Calculated properties

ABC-type thermal ALD of Ir on Ir(211) (A = Ir(EtCp)(cod), B = O$_{2}$, C = H$_{2}$), doses: 10 Pa for 2 s then 100 Pa for 10 s then 100 Pa for 10 s, with 5 s purges, cod: 1,5-cyclooctadiene by a mean-field microkinetic model on RPBE//rev-vdW-DF2 (worse than guessing on published processes) (remark: this model missed its lab check; every site acts as a step edge in the model; the precursor already loosens a ligand as it lands; the model has no sink for the precursor's carbon, so any that stays limits growth; etching; that may be false, as this functional puts deposition too far uphill; etching may be this functional's error) -> net number of Ir atoms deposited per unit area per cycle at 100 °C -0.83 atoms/nm², net number of Ir atoms deposited per unit area per cycle at 300 °C -4600 atoms/nm², net number of Ir atoms deposited per unit area per cycle at 400 °C -23000 atoms/nm²
thermal IrSi ALD on Si-terminated IrSi(011) (cell axes b < a < c) with Ir(acac)(CO)$_{2}$ as the first precursor and SiH$_{2}$I$_{2}$ as the second, doses: 10 Pa for 2 s then 100 Pa for 10 s, with 5 s purges, acac: acetylacetonate by a mean-field microkinetic model on r2SCAN+rVV10//rev-vdW-DF2 (worse than guessing on published processes) (remark: this model missed its lab check; growth from the precursor alone may be false; the precursor already loosens a ligand as it lands; the model has no sink for the precursor's carbon, so any that stays limits growth; some by-products' volatility is assumed; saturation is unsure, as dense layers rebuild the surface; self-limited growth, off the film's composition, with solid SiO2 favoured) -> net number of Ir atoms deposited per unit area per cycle at 300 °C 0.87 atoms/nm², net number of Si atoms deposited per unit area per cycle at 300 °C 1.4 atoms/nm²